First-principles data

PBE0-D3(BJ)/SMD//B3LYP-D4 predicts that the process HF + Si(NH2)3(OSiF3) → SiF4 + Si(OH)(NH2)3 in the aqueous phase (undissociated molecules at 1 mol/L in pure water, no explicit solvent) (remark: checked against only a few measurements; the continuum hydrates HF too weakly) has a ΔrG(25 °C) of -0.1 kJ mol⁻¹.

ωB97M-V/C-PCM//B3LYP-D4 predicts that the process CH3C(O)OOH + GeH(GeH3)2(SiH3) → CH3COOH + GeH(GeH3)(SiH3)(OGeH3) in the aqueous phase (undissociated molecules at 1 mol/L in pure water, no explicit solvent) (remark: checked against only a few measurements) has a ΔrG(25 °C) of -327.9 kJ mol⁻¹.

ωB97M-V/C-PCM//B3LYP-D4 gives the process CH3C(O)OOH + GeH(GeH3)2(SiH3) → CH3COOH + Ge(OH)(GeH3)2(SiH3) in the aqueous phase (undissociated molecules at 1 mol/L in pure water, no explicit solvent) (remark: checked against only a few measurements) a ΔrG(25 °C) of -339.6 kJ mol⁻¹.

DLPNO-CCSD(T)/CBS//B3LYP-D4 plus ωB97M-V/SMD solvation predicts that the process SiHF(SiH3)2 + H2O → SiF(OH)(SiH3)2 + H2 in the aqueous phase (undissociated molecules at 1 mol/L in pure water, no explicit solvent) (remark: checked against only a few measurements) has a ΔrG(25 °C) of -73.1 kJ mol⁻¹.